Simulation summary

Within MACE-MPA-0 (machine-learned potential), CsGeI3 [#62] is found to have an energy relative to the P4/mbm structure of -0.85 meV/atom. Within PBEsol+D3, KBaI3 [#62] (remark: doubtful: it includes the strain energy of another functional's geometry) is found to have an energy relative to the P4/mbm structure of -67.54 meV/atom.